According to HSE06 on r2SCAN geometries, an O atom (bonded to 3 Ga; 3.37 Å from the defect) at interstitial H (charge +1; as a hydroxyl; nearest metals Ga at 2.3 Å, Ga at 2.5 Å, Ga at 2.5 Å, Ga at 2.7 Å and Ga at 3.2 Å) in amorphous InGaO_x (In/Ga = 1/5) (remark: such values missed their lab check; a learned potential made the glass) has a ¹⁷O quadrupolar coupling constant C_Q of 5.43 MHz.
According to r²SCAN, an O atom (bonded to 4 In; 3.28 Å from the defect) at an O vacancy (charge 0; the missing O was bonded to 3 In; nearest metals In at 1.8 Å, In at 2.0 Å, In at 2.6 Å, In at 3.5 Å and In at 3.8 Å) in a-In2O3 (remark: such values missed their lab check; a learned potential made the glass; the structure isn't a minimum in HSE06) has a ¹⁷O quadrupolar coupling constant C_Q of -2.52 MHz and an asymmetry η_Q of the quadrupole coupling tensor of 0.24.
According to HSE06 on r2SCAN geometries, an O atom (bonded to 2 In and 1 Ga at 1.88 to 2.06 Å) in amorphous In-Ga oxide (In:Ga = 1:2) (defect-free, quenched sample 3) (remark: such values missed their lab check; a learned potential made the glass) has a ¹⁷O quadrupolar coupling constant C_Q of 5.70 MHz.
At the HSE06 on r2SCAN geometries level, an O atom (bonded to 2 In and 2 Zn; 3.16 Å from the defect) at an O vacancy (charge +2; the missing O was bonded to 2 Ga and 1 Zn; nearest metals Ga at 1.7 Å, Ga at 2.3 Å, Zn at 2.5 Å, Ga at 3.4 Å and Zn at 3.7 Å) in amorphous multicomponent oxide with In, Ga and Zn cations in a mole ratio of 2:3:1 (remark: such values missed their lab check; a learned potential made the glass; includes a lasting rearrangement of the glass) shows a ¹⁷O quadrupolar coupling constant C_Q of 2.60 MHz.
At the r²SCAN level, an O atom (bonded to 1 Ga and 3 Zn; 3.12 Å from the defect) at an O vacancy (charge 0; the missing O was bonded to 1 In and 3 Zn; nearest metals Zn at 1.5 Å, Zn at 1.6 Å, Zn at 1.6 Å, In at 2.4 Å and Zn at 3.6 Å) in amorphous multicomponent oxide with In, Ga and Zn cations in a mole ratio of 1:1:4 (remark: such values missed their lab check; a learned potential made the glass) shows a ¹⁷O quadrupolar coupling constant C_Q of -2.26 MHz and an asymmetry η_Q of the quadrupole coupling tensor of 0.84.
According to r²SCAN, an O atom (bonded to 2 Ga and 1 Zn; 3.14 Å from the defect) at an O vacancy holding one H (charge -1; as H on metal; the missing O was bonded to 1 In, 1 Ga and 1 Zn; nearest metals Zn at 1.7 Å, In at 2.0 Å, Ga at 2.6 Å, Ga at 3.4 Å and Ga at 3.6 Å) in a-InGaZnO4 model prepared by cooling at 3 K/ps (remark: such values missed their lab check; a learned potential made the glass; metals trap two of the electrons, and in HSE06 such forms are almost never as stable as charge +1; the sign means little, as η is near 1) has a ¹⁷O quadrupolar coupling constant C_Q of -4.36 MHz and an asymmetry η_Q of the quadrupole coupling tensor of 0.95.
According to HSE06 on r2SCAN geometries, an O atom (bonded to 3 Ga at 1.82 to 1.91 Å) in amorphous GaZnO_x (Ga/Zn = 2/1) (defect-free, quenched sample 7) (remark: such values missed their lab check; a learned potential made the glass) has a ¹⁷O quadrupolar coupling constant C_Q of 6.23 MHz.
According to LAK on r2SCAN geometries, an O atom (bonded to 1 In and 2 Ga; 3.19 Å from the defect) at an O vacancy (charge +2; the missing O was bonded to 2 In and 1 Ga; nearest metals Ga at 2.0 Å, In at 2.4 Å, In at 2.4 Å, Zn at 3.1 Å and Ga at 3.3 Å) in amorphous multicomponent oxide with In, Ga and Zn cations in a mole ratio of 2:1:2 (remark: such values missed their lab check; a learned potential made the glass) has a ¹⁷O quadrupolar coupling constant C_Q of 4.70 MHz.
At the LAK on r2SCAN geometries level, an O atom (bonded to 2 In and 1 Zn; to 2 In and 2 Zn without the defect; 2.73 Å from the defect) at an O vacancy holding one H (charge -1; as H on metal; the missing O was bonded to 1 In, 1 Ga and 1 Zn; nearest metals Zn at 1.5 Å, In at 2.1 Å, Ga at 2.5 Å, Zn at 3.3 Å and Zn at 3.4 Å) in amorphous multicomponent oxide with In, Ga and Zn cations in a mole ratio of 5:1:3 (remark: such values missed their lab check; a learned potential made the glass; it may ionize in a larger cell; metals trap two of the electrons, and in HSE06 such forms are almost never as stable as charge +1) shows a ¹⁷O quadrupolar coupling constant C_Q of 5.47 MHz.
At the LAK on r2SCAN geometries level, an O atom (bonded to 1 Ga and 2 Zn; 3.15 Å from the defect) at interstitial H (charge -1; as a hydroxyl; nearest metals Ga at 2.5 Å, Zn at 2.6 Å, Zn at 2.7 Å, Zn at 2.8 Å and Ga at 2.8 Å) in amorphous GaZnO_x (Ga/Zn = 1/2) (remark: such values missed their lab check; a learned potential made the glass; metals trap two of the electrons, and in HSE06 such forms are almost never as stable as charge +1) shows a ¹⁷O quadrupolar coupling constant C_Q of 3.82 MHz.
At the LAK on r2SCAN geometries level, an O atom (bonded to 2 Ga and 1 Zn; 3.10 Å from the defect) (the higher in coupling of 2 such) at an O vacancy (charge 0; the missing O was bonded to 1 Ga and 3 Zn; nearest metals Zn at 1.4 Å, Zn at 1.8 Å, Zn at 2.1 Å, Ga at 2.2 Å and Ga at 3.5 Å) in amorphous GaZnO_x (Ga/Zn = 1/1) (remark: such values missed their lab check; a learned potential made the glass) shows a ¹⁷O quadrupolar coupling constant C_Q of 4.96 MHz.
At the HSE06 on r2SCAN geometries level, an O atom (of a hydroxyl; neighbours Ga at 2.03 Å (which has 5 O), Zn at 2.04 Å (4 O), In at 2.16 Å (6 O); H at 0.994 Å; 0.99 Å from the defect) at interstitial H (charge +1; as a hydroxyl; nearest metals Zn at 2.4 Å, Ga at 2.5 Å, In at 2.7 Å, Zn at 2.8 Å and Zn at 2.9 Å) in amorphous multicomponent oxide with In, Ga and Zn cations in a mole ratio of 1:2:1 (remark: such values missed their lab check; a learned potential made the glass) shows a ¹⁷O quadrupolar coupling constant C_Q of -4.98 MHz and an asymmetry η_Q of the quadrupole coupling tensor of 0.34.
According to HSE06 on r2SCAN geometries, an O atom (bonded to 1 In and 3 Zn at 1.96 to 2.14 Å) in amorphous InZnO_x (In/Zn = 1/5) (defect-free, quenched sample 5) (remark: such values missed their lab check; a learned potential made the glass) has a ¹⁷O quadrupolar coupling constant C_Q of 1.97 MHz.
At the r²SCAN level, an O atom (bonded to 4 Ga at 1.89 to 2.04 Å) in amorphous GaZnO_x (Ga/Zn = 5/1) (defect-free, quenched sample 8) (remark: such values missed their lab check; a learned potential made the glass) shows a ¹⁷O quadrupolar coupling constant C_Q of 1.64 MHz and an asymmetry η_Q of the quadrupole coupling tensor of 0.59.
At the r²SCAN level, an O atom (bonded to 1 Ga and 3 Zn at 1.89 to 2.06 Å) in amorphous multicomponent oxide with In, Ga and Zn cations in a mole ratio of 1:3:2 (defect-free, quenched sample 8) (remark: such values missed their lab check; a learned potential made the glass) shows a ¹⁷O quadrupolar coupling constant C_Q of -2.87 MHz and an asymmetry η_Q of the quadrupole coupling tensor of 0.84.
At the HSE06 on r2SCAN geometries level, an O atom (bonded to 1 In and 2 Ga; 3.84 Å from the defect) (the higher in coupling of 2 such) at an O vacancy with one H 2.4 Å away (charge -1; as H on metal; the missing O was bonded to 1 In and 2 Ga; the metals nearest to the vacant site are Ga at 1.3 Å, In at 1.9 Å, Ga at 2.2 Å, Ga at 3.6 Å and In at 3.6 Å) in amorphous In-Ga oxide (In:Ga = 1:1) (remark: such values missed their lab check; a learned potential made the glass; metals trap two of the electrons, and in HSE06 such forms are almost never as stable as charge +1) shows a ¹⁷O quadrupolar coupling constant C_Q of 5.70 MHz.